Calculated properties

crystal  symmetry  system  functional  work function [eV]
orthorhombic YNiSi  #62  (101) face, outermost layer Y, subsurface YNiSi  DFT (r2SCAN)  2.8
pyrite-type PdSb2  -  (100) face, outermost layer Sb, subsurface Pd  DFT (r2SCAN)  4.6
Ti8S3  C2/m  (20-1) surface, ending in S (out of TiS) over TiS  DFT (r2SCAN)  3.8
orthorhombic Pd3S  #63  (001) face, outermost layer Pd, subsurface Pd2S  DFT (r2SCAN)  4.2
tetragonal Mn2Ga5  #127  (100) face, outermost layer Mn, subsurface Ga  DFT (r2SCAN)  4.2
Co7Ni3  Amm2  (100) surface, ending in Co3Ni2 over Co4Ni  DFT (r2SCAN)  4.6
CsNi2F6  Fd-3m  (111) surface, ending in 3 F over Cs  DFT (r2SCAN)  6.3
C15 YFe2  Fd-3m  (111) surface, ending in half a plane of Fe over Y  DFT (r2SCAN)  2.8
high-pressure monoclinic NbS3  -  (10-1) face, outermost layer S, subsurface 2 S  r2SCAN+rVV10  5.1
tetragonal Nb4CuSi  #124  (001) face, outermost layer Cu (out of CuSi), subsurface 4 Nb  DFT (r2SCAN)  4.6
cubic Sr2TmReO6  #225  (110) face, outermost layer 2 O, subsurface Sr2TmReO2  DFT (r2SCAN)  3.5
cubic Ru2MnSn  #225  (111) face, outermost layer a half-occupied layer of Mn, subsurface Ru  DFT (r2SCAN)  3.9
Ti2V2GeSi  P4mm  (001) surface, ending in Ti over Ge  DFT (r2SCAN)  3.1
orthorhombic Ti3GeC  #63  (001) face, outermost layer Ti, subsurface C  DFT (r2SCAN)  3.6
ScMg2Rh  I4/mmm  (103) surface, ending in Mg over Mg and Mg  DFT (r2SCAN)  3.4
cubic Zr3TaC4  #221  (100) face, outermost layer ZrTaC2, subsurface Zr2C2  DFT (r2SCAN)  3.6